β-Si<sub>3</sub>N<sub>4</sub> (space group P6<sub>3</sub>/m, hexagonal), titanium-for-silicon substitution neighboring the nitrogen vacancy (TiSi–VN), 3-fold Si-coordinated N site, mean distance 1.73 Å, total magnetic moment 0 μB for q = +3 and 1 μB for q = +2, metastable configuration for q = +2 by DD-r²SCAN (remark: it has rearranged away from the named sites; one charge is never the lowest (negative U); such values missed their lab check) -> ΔE<sub>rel</sub> at q = +3, initial geometry q = +2 0.74 eV, Huang–Rhys S of the final charge state +3 after a vertical transition at the geometry of charge state +2 12, effective phonon energy at charge +3, +3/+2 configuration coordinate 52 meV, ΔE<sub>rel</sub> at q = +2, initial geometry q = +3 0.73 eV, Huang–Rhys S of the final charge state +2 after a vertical transition at the geometry of charge state +3 12, effective phonon energy at charge +2, +3/+2 configuration coordinate 51 meV
4H-SiC, gallium-for-silicon substitution neighboring a hydrogen interstitial (Ga<sub>Si</sub>–H<sub>i</sub>), Si_k site, net magnetic moment 1 μB when the charge is -1 and 0 μB when it is -2 by r2SCAN (remark: one charge is never the lowest (negative U); the pair isn't bound at some charges; such values missed their lab check) -> ΔE<sub>rel</sub> at q = -1, initial geometry q = -2 0.57 eV, Huang–Rhys S of the final charge state -1 after a vertical transition at the geometry of charge state -2 8.8, effective phonon energy at charge -1, -1/-2 configuration coordinate 60 meV, ΔE<sub>rel</sub> at q = -2, initial geometry q = -1 0.69 eV, Huang–Rhys S of the final charge state -2 after a vertical transition at the geometry of charge state -1 9.3, effective phonon energy at charge -2, -1/-2 configuration coordinate 70 meV
monoclinic HfO<sub>2</sub> (space group P2<sub>1</sub>/c, monoclinic), carbon-for-oxygen substitution neighboring a lanthanum-for-hafnium substitution (CO–LaHf), 3-fold Hf-coordinated O site, mean distance 2.08 Å, total magnetic moment 1 μB for q = +2 and 2 μB for q = +1, metastable configuration for q = +1 by HISS (remark: it has rearranged away from the named sites; one charge is never the lowest (negative U); such values missed their lab check) -> ΔE<sub>rel</sub> at q = +2, initial geometry q = +1 1.14 eV, Huang–Rhys S of the final charge state +2 after a vertical transition at the geometry of charge state +1 33, effective phonon energy at charge +2, +2/+1 configuration coordinate 29 meV, ΔE<sub>rel</sub> at q = +1, initial geometry q = +2 1.13 eV, Huang–Rhys S of the final charge state +1 after a vertical transition at the geometry of charge state +2 32, effective phonon energy at charge +1, +2/+1 configuration coordinate 30 meV
rutile TiO2 (space group P42/mnm), Fe on Ti's site, net spin 4 μB at charge 0 and 5 μB at charge -1 by HISS (remark: a lower electronic state was found; depends on the cell's size; such values missed their lab check) -> ΔE<sub>rel</sub> at q = 0, initial geometry q = -1 1.13 eV, Huang–Rhys S of the final charge state 0 after a vertical transition at the geometry of charge state -1 25, effective phonon energy at charge 0, 0/-1 configuration coordinate 39 meV, ΔE<sub>rel</sub> at q = -1, initial geometry q = 0 1.44 eV, Huang–Rhys S of the final charge state -1 after a vertical transition at the geometry of charge state 0 31, effective phonon energy at charge -1, 0/-1 configuration coordinate 41 meV
cubic Sc<sub>2</sub>O<sub>3</sub> (space group Ia-3, cubic), oxygen vacancy (VO), spin-polarized, total moment 0 μB at charge state +2 and 1 μB at charge state +1 by r2SCAN (remark: such values missed their lab check) -> ΔE<sub>rel</sub> at q = +2, initial geometry q = +1 1.06 eV, Huang–Rhys S of the final charge state +2 after a vertical transition at the geometry of charge state +1 22, effective phonon energy at charge +2, +2/+1 configuration coordinate 40 meV, ΔE<sub>rel</sub> at q = +1, initial geometry q = +2 1.05 eV, Huang–Rhys S of the final charge state +1 after a vertical transition at the geometry of charge state +2 22, effective phonon energy at charge +1, +2/+1 configuration coordinate 42 meV
ordered Hf<sub>0.5</sub>Zr<sub>0.5</sub>O<sub>2</sub> (space group Pc, monoclinic), nitrogen interstitial (N<sub>i</sub>), spin-polarized, total moment 1 μB at charge state 0 and 0 μB at charge state -1 by DD-r²SCAN (remark: such values missed their lab check) -> ΔE<sub>rel</sub> at q = 0, initial geometry q = -1 1.83 eV, ΔE<sub>rel</sub> at q = -1, initial geometry q = 0 1.72 eV
wurtzite GaN (space group P6<sub>3</sub>mc, hexagonal), lithium-for-gallium substitution neighboring an oxygen-for-nitrogen substitution (LiGa–ON), spin-polarized, total moment 2 μB at charge state +1 and 1 μB at charge state 0 by DD-r²SCAN (remark: from an extrapolated curve; such values missed their lab check) -> ΔE<sub>rel</sub> at q = +1, initial geometry q = 0 0.59 eV, Huang–Rhys S of the final charge state +1 after a vertical transition at the geometry of charge state 0 15
wurtzite AlN (space group P6<sub>3</sub>mc, hexagonal), tantalum-for-aluminum substitution (TaAl), spin-polarized, total moment 2 μB at charge state 0 and 3 μB at charge state -1 by HISS (remark: such values missed their lab check) -> ΔE<sub>rel</sub> at q = 0, initial geometry q = -1 1.24 eV, Huang–Rhys S of the final charge state 0 after a vertical transition at the geometry of charge state -1 46, effective phonon energy at charge 0, 0/-1 configuration coordinate 23 meV, ΔE<sub>rel</sub> at q = -1, initial geometry q = 0 0.91 eV, Huang–Rhys S of the final charge state -1 after a vertical transition at the geometry of charge state 0 36, effective phonon energy at charge -1, 0/-1 configuration coordinate 21 meV
zinc-blende GaAs (space group F-43m), Ta on Ga's site, net spin 0 μB at charge +2 and 1 μB at charge +1 by r2SCAN (remark: such values missed their lab check) -> ΔE<sub>rel</sub> at q = +2, initial geometry q = +1 0.10 eV, Huang–Rhys S of the final charge state +2 after a vertical transition at the geometry of charge state +1 4.7, effective phonon energy at charge +2, +2/+1 configuration coordinate 20 meV, ΔE<sub>rel</sub> at q = +1, initial geometry q = +2 0.10 eV, Huang–Rhys S of the final charge state +1 after a vertical transition at the geometry of charge state +2 4.6, effective phonon energy at charge +1, +2/+1 configuration coordinate 20 meV
α-Al<sub>2</sub>O<sub>3</sub> (space group R-3c, rhombohedral), lithium-for-aluminum substitution (LiAl), spin-polarized, total moment 0 μB at charge state 0 and 1 μB at charge state -1 by HISS (remark: from an extrapolated curve; such values missed their lab check) -> ΔE<sub>rel</sub> at q = 0, initial geometry q = -1 3.09 eV
diamond cubic Si, gold at a substitutional site neighboring gallium at a substitutional site (AuSi–GaSi), spin-polarized, total moment 1 μB at charge state -1 and 0 μB at charge state -2 by r2SCAN (remark: one charge would lose its carrier to a band; such values missed their lab check) -> ΔE<sub>rel</sub> at q = -1, initial geometry q = -2 0.09 eV, Huang–Rhys S of the final charge state -1 after a vertical transition at the geometry of charge state -2 5.9, effective phonon energy at charge -1, -1/-2 configuration coordinate 15 meV, ΔE<sub>rel</sub> at q = -2, initial geometry q = -1 0.11 eV, Huang–Rhys S of the final charge state -2 after a vertical transition at the geometry of charge state -1 7.4, effective phonon energy at charge -2, -1/-2 configuration coordinate 15 meV
monoclinic ZrO2 (space group P21/c), Sr on Zr's site, net spin 1 μB at charge +1 and 0 μB at charge 0 by HISS (remark: the same atoms are lower as another defect; such values missed their lab check) -> ΔE<sub>rel</sub> at q = +1, initial geometry q = 0 1.48 eV, Huang–Rhys S of the final charge state +1 after a vertical transition at the geometry of charge state 0 39, effective phonon energy at charge +1, +1/0 configuration coordinate 34 meV, ΔE<sub>rel</sub> at q = 0, initial geometry q = +1 1.58 eV, Huang–Rhys S of the final charge state 0 after a vertical transition at the geometry of charge state +1 41, effective phonon energy at charge 0, +1/0 configuration coordinate 34 meV
β-Ga<sub>2</sub>O<sub>3</sub> (space group C2/m, monoclinic), rhenium-for-gallium substitution (ReGa), 6-fold O-coordinated Ga site, mean distance 2.00 Å, total magnetic moment 1 μB for q = +3 and 2 μB for q = +2 by r2SCAN (remark: such values missed their lab check) -> ΔE<sub>rel</sub> at q = +3, initial geometry q = +2 0.85 eV, Huang–Rhys S of the final charge state +3 after a vertical transition at the geometry of charge state +2 19, effective phonon energy at charge +3, +3/+2 configuration coordinate 36 meV, ΔE<sub>rel</sub> at q = +2, initial geometry q = +3 0.90 eV, Huang–Rhys S of the final charge state +2 after a vertical transition at the geometry of charge state +3 20, effective phonon energy at charge +2, +3/+2 configuration coordinate 37 meV
A-type La<sub>2</sub>O<sub>3</sub>, carbon-for-oxygen substitution (CO), total spin moment of 0 μB in the +4 charge state and 1 μB in the +3 charge state, with a metastable structure in the +3 charge state by HSE06 (remark: it has rearranged away from the named sites; one charge is never the lowest (negative U); an unsure charge correction; such values missed their lab check) -> ΔE<sub>rel</sub> at q = +4, initial geometry q = +3 1.54 eV, Huang–Rhys S of the final charge state +4 after a vertical transition at the geometry of charge state +3 50, effective phonon energy at charge +4, +4/+3 configuration coordinate 27 meV, ΔE<sub>rel</sub> at q = +3, initial geometry q = +4 1.21 eV, Huang–Rhys S of the final charge state +3 after a vertical transition at the geometry of charge state +4 37, effective phonon energy at charge +3, +4/+3 configuration coordinate 28 meV
quartz (SiO<sub>2</sub>) (space group P3<sub>2</sub>21, trigonal), carbon-for-oxygen substitution neighboring a lithium interstitial (C<sub>O</sub>–Li<sub>i</sub>), total spin moment of 1 μB in the +2 charge state and 2 μB in the +1 charge state, with a metastable structure in the +1 charge state by r2SCAN (remark: one charge is never the lowest (negative U); the pair isn't bound at some charges; such values missed their lab check) -> ΔE<sub>rel</sub> at q = +2, initial geometry q = +1 1.85 eV
wurtzite ZnO, molybdenum-for-zinc substitution (MoZn), spin-polarized, total moment 0 μB at charge state +4 and 1 μB at charge state +3 by r2SCAN (remark: an unsure charge correction; one charge would lose its carrier to a band; such values missed their lab check) -> ΔE<sub>rel</sub> at q = +4, initial geometry q = +3 0.82 eV, Huang–Rhys S of the final charge state +4 after a vertical transition at the geometry of charge state +3 29, effective phonon energy at charge +4, +4/+3 configuration coordinate 24 meV, ΔE<sub>rel</sub> at q = +3, initial geometry q = +4 0.94 eV, Huang–Rhys S of the final charge state +3 after a vertical transition at the geometry of charge state +4 32, effective phonon energy at charge +3, +4/+3 configuration coordinate 25 meV
tetragonal TiSrO<sub>3</sub>, tungsten-for-titanium substitution (WTi), spin-polarized, total moment 0 μB at charge state +2 and 1 μB at charge state +1 by HSE06 (remark: depends on the cell's size; may include a distortion of the host itself; such values missed their lab check) -> ΔE<sub>rel</sub> at q = +2, initial geometry q = +1 0.84 eV, Huang–Rhys S of the final charge state +2 after a vertical transition at the geometry of charge state +1 15, effective phonon energy at charge +2, +2/+1 configuration coordinate 44 meV, effective phonon energy at charge +1, +2/+1 configuration coordinate 38 meV, full width at half maximum of the emission band at 0 K for hole capture at charge +1 0.55 eV